Q: What does r2SCAN give for ordered RuGe0.75Si0.25 [R3, No. 146] ((0001)-plane biaxial strain: -1.5%)?
A: The energy relative to the unstrained structure is 8.628 meV per atom and the average in-plane stress (tensile positive) is -6.543 GPa.

Task: estimate the PET-OMat-S (machine-learned potential) result for Sc2GeSiO7 [Cm, No. 8] ((001)-plane biaxial strain: -0.8%).
Answer: energy relative to the unstrained structure 0.922 meV per atom and average in-plane stress (tensile positive) -1.471 GPa

Q: What does PBE give for ordered HgSe0.5S0.5 [P-4m2, No. 115] ((100)-plane biaxial strain: -3.6%)?
A: The energy relative to the unstrained structure is 16.98 meV per atom and the average in-plane stress (tensile positive) is -2.592 GPa.

Task: estimate the PET-OMat-S (machine-learned potential) result for ordered Zr0.25Ti0.75O2 [P-4m2, No. 115] (uniaxial [110] strain of +1.5%).
Answer: energy relative to the unstrained structure 1.248 meV per atom and longitudinal stress in uniaxial tension (+) or compression (−) 2.159 GPa